{"compound": "diffusion of the interstitial F along the Σ7 (321)[-111] symmetric tilt grain boundary in CsCl-type RuAl", "method": "r²SCAN", "remark": "not checked against measurements; some host atoms leave their sites in the lowest form", "Em along [1̄11] [eV]": 0.72, "Em along [14̄5] [eV]": 2.08, "lowest activation energy for migration along the boundary minus that in the bulk [eV]": 0.60, "migration barrier in the easiest direction minus the bulk's, plus the segregation energy [eV]": -1.56}
{"compound": "pristine Co(0001)", "system": "surface Co atom (bonded to 9 Co, and to Si of the adsorbate; level with the adsorbate-free surface's top heavy atom) beside reacted SiMe3(NHSiMe3) (split into C5H16NSi2 (on Co) and CH3 (on Co)), surface coverage 0.68 nm⁻²", "method": "PBEsol ΔSCF on r2SCAN+rVV10 geometries", "remark": "its lab check passed, but had no case like this; its calibration, in a metal, may not carry over; other products may be lower; about the mean of a spin-split line", "BE(Co 2p3/2) relative to the Fermi edge with single-line experimental calibration [eV]": 778.28}
{"compound": "amorphous indium gallium zinc oxide with an atomic ratio of In:Ga:Zn = 1:3:2", "system": "O atom (bonded to 2 Ga and 2 Zn at 1.91 to 2.12 Å), quenched structure 6, no defects", "method": "LAK on r2SCAN geometries", "remark": "such values missed their lab check; a learned potential made the glass; the sign means little, as η is near 1", "¹⁷O NMR quadrupolar coupling parameter C_Q [MHz]": -2.87}
{"compound": "bare Rh(111)", "system": "surface Rh atom (bonded to 9 Rh, and to Ru of the adsorbate; level with the adsorbate-free surface's top heavy atom; one of 3 alike) beside intact adsorbed RuCp2, coverage 1.01 per nm²", "method": "PBEsol ΔSCF on r2SCAN+rVV10 geometries", "remark": "its lab check passed, but had no case like this; partly dissociated, with a bond stretched by over 18%; at best metastable, as a reacted form is lower", "BE(Rh 3d5/2) relative to the Fermi edge with single-line experimental calibration [eV]": 307.04, "Rh 3d5/2 relative binding energy (substrate line set to zero) [eV]": -0.18}
{"compound": "Si dangling bond (backed by two Si and one O) with added SH near the interface of HfO2/SiO2 on Si(001)", "system": "bottom interface Si(001)/SiO₂, no. 4, 0.5 Å on the Si side", "method": "r²SCAN", "remark": "one site in one model; shallow levels aren't counted; a lower structure may be missing; its depth differs with its charge", "defect charge stable across the Si bandgap [e]": 0.00}
{"compound": "polar orthorhombic HfO₂ (space group Pca2_1) with 3.12% of the cations replaced by Ba and 6.25% by Ta", "system": "zero external stress, one special quasi-random Hf₂₉Ta₂BaO₆₄ cell, domain-wall-free switching with interchange of the spacer and polar layers", "method": "LDA", "remark": "not checked against measurements", "ferroelectric switching energy barrier [meV per formula unit]": 111.6, "E_reversed − E_initial (dopants fixed in place) [meV per formula unit]": 0.3, "½ΔP on switching, c-axis component [μC cm⁻²]": 56.6}
{"compound": "Ti₃AlC(001)/a-HfO₂/Ti₃AlC(001) stack", "system": "Hf atom (bonded to 6 O at 2.00 to 2.30 Å; bonded to the added O; 2.7 Å into the amorphous HfO2 from the electrode's outer plane) at interstitial O (1.8 Å into the amorphous HfO2 from the electrode's outer plane) in a stack", "method": "PBEsol ΔSCF on r2SCAN geometries", "remark": "atoms' shifts narrowly missed their lab check; one small model of the interface; the stack's own moments are left out; without the defect, a final state screened by an electron from the metal, up to 1 eV under the poorly screened one; a final state screened by an electron from the metal, up to 1 eV under the poorly screened one; the frozen core made Hf's shifts 21% too large in test molecules", "XPS binding-energy shift of Hf 4f from the same atom's defect-free value [eV]": 0.38, "contribution of initial-state effects to the hafnium 4f XPS shift compared with the same atom without the defect [eV]": 0.06, "final-state component of the Hf 4f CLS vs. the same atom in the defect-free cell [eV]": 0.32}
{"compound": "beta-Ga₂O₃", "system": "vacancy–zirconium defect pair (V(O)–Zr(Ga)), Ga site: 6-fold O coordination, mean distance 2.00 Å, O site: 3-fold Ga coordination, mean distance 1.87 Å, net moment 0 μB (q = +1) and 1 μB (q = 0)", "method": "HSE06", "remark": "the pair isn't bound at some charges", "mass-weighted displacement ΔQ between charge states +1 and 0 [amu^½ Å]": 4.13, "maximum atomic displacement between charge states +1 and 0 [angstrom]": 0.33}